amorphous InGaZnO_x (In/Ga/Zn molar ratio 2/1/3), Ga atom (bonded to 4 O; to 5 O without the defect; 2.52 Å from the defect) at an O vacancy (charge +2; the missing O was bonded to 1 In, 1 Ga and 2 Zn; nearest metals Zn at 2.1 Å, Zn at 2.2 Å, In at 2.4 Å, Ga at 2.5 Å and In at 3.0 Å) | DFT (r2SCAN) (remark: not checked against measurements; a learned potential made the glass; without the cell's charged background, about 0.2 eV higher per unit of positive charge; with the core hole its sign may differ) | initial-state Ga 1s core-level shift (CLS) from the mean Ga binding energy in the defect-free film: 0.30 eV | initial-state gallium 1s core-electron binding energy minus that of the same atom without the defect: 0.26 eV
amorphous InGaZnO_x (In/Ga/Zn molar ratio 1/1/2), Ga atom (neighbours O at 1.82, 1.85, 1.85 and 1.89 Å; nearest metal Zn at 2.97 Å), pristine structure from quench run 2 | DFT (r2SCAN) (remark: not checked against measurements; a learned potential made the glass) | initial-state Ga 1s core-level shift (CLS) from the mean Ga binding energy in the defect-free film: -0.08 eV
amorphous InGaZnO_x (In/Ga/Zn molar ratio 1/3/2), Ga atom (bonded to 4 O; 3.47 Å from the defect) at an O vacancy (charge 0; the missing O was bonded to 3 Ga; nearest metals Ga at 1.4 Å, Ga at 1.7 Å, Ga at 2.1 Å, Ga at 3.5 Å and Ga at 3.5 Å) | DFT (r2SCAN) (remark: not checked against measurements; a learned potential made the glass; with the core hole its sign may differ) | initial-state Ga 1s core-level shift (CLS) from the mean Ga binding energy in the defect-free film: 0.19 eV | initial-state gallium 1s core-electron binding energy minus that of the same atom without the defect: 0.06 eV
am-InGaZnO4, Ga atom (bonded to 4 O; 3.99 Å from the defect) (the higher in shift of 2 such) at an O vacancy (charge 0; the missing O was bonded to 1 In, 1 Ga and 2 Zn; nearest metals Ga at 1.8 Å, In at 2.3 Å, Zn at 2.5 Å, Zn at 2.5 Å and Zn at 3.2 Å) | DFT (r2SCAN) (remark: not checked against measurements; a learned potential made the glass; with the core hole its sign may differ) | initial-state Ga 1s core-level shift (CLS) from the mean Ga binding energy in the defect-free film: 0.09 eV | initial-state gallium 1s core-electron binding energy minus that of the same atom without the defect: -0.12 eV
amorphous InGaZnO_x (In/Ga/Zn molar ratio 2/1/1), Ga atom (neighbours O at 1.84, 1.85, 1.86, 2.08 and 2.11 Å; nearest metal Zn at 2.87 Å; 2.54 Å from the defect) at interstitial H (charge +1; as a hydroxyl; nearest metals Zn at 2.5 Å, Ga at 2.5 Å, In at 2.6 Å, Ga at 2.7 Å and In at 2.8 Å) | DFT (r2SCAN) (remark: not checked against measurements; a learned potential made the glass; without the cell's charged background, about 0.2 eV higher per unit of positive charge; with the core hole its sign may differ) | initial-state Ga 1s core-level shift (CLS) from the mean Ga binding energy in the defect-free film: 0.18 eV | initial-state gallium 1s core-electron binding energy minus that of the same atom without the defect: 0.34 eV
amorphous In-Ga-Zn oxide (In:Ga:Zn = 4:2:3), Ga atom (bonded to 4 O; 3.82 Å from the defect) at interstitial H (charge -1; as H on metal; nearest metals In at 1.9 Å, In at 1.9 Å, Ga at 2.8 Å, Ga at 2.9 Å and In at 3.2 Å) | DFT (r2SCAN) (remark: not checked against measurements; a learned potential made the glass; usually not the lowest form at this charge; without the cell's charged background, about 0.2 eV higher per unit of positive charge; with the core hole its sign may differ) | initial-state Ga 1s core-level shift (CLS) from the mean Ga binding energy in the defect-free film: 0.09 eV | initial-state gallium 1s core-electron binding energy minus that of the same atom without the defect: -0.03 eV
amorphous InGaZnO_x (In/Ga/Zn molar ratio 2/2/1), Ga atom (bonded to 5 O; 3.54 Å from the defect) at interstitial H (charge -1; as H on metal; nearest metals In at 2.0 Å, Ga at 2.1 Å, In at 2.2 Å, Ga at 2.6 Å and Ga at 3.0 Å) | DFT (r2SCAN) (remark: not checked against measurements; a learned potential made the glass; usually not the lowest form at this charge; without the cell's charged background, about 0.2 eV higher per unit of positive charge; with the core hole its sign may differ) | initial-state Ga 1s core-level shift (CLS) from the mean Ga binding energy in the defect-free film: -0.25 eV | initial-state gallium 1s core-electron binding energy minus that of the same atom without the defect: -0.08 eV
amorphous oxide of In and Ga in the atomic ratio 1:5, Ga atom (bonded to 5 O; 3.52 Å from the defect) at interstitial H (charge +1; as a hydroxyl; nearest metals Ga at 2.4 Å, Ga at 2.5 Å, In at 2.7 Å, Ga at 2.8 Å and Ga at 3.0 Å) | DFT (r2SCAN) (remark: not checked against measurements; a learned potential made the glass; without the cell's charged background, about 0.2 eV higher per unit of positive charge; with the core hole its sign may differ) | initial-state Ga 1s core-level shift (CLS) from the mean Ga binding energy in the defect-free film: -0.27 eV | initial-state gallium 1s core-electron binding energy minus that of the same atom without the defect: -0.02 eV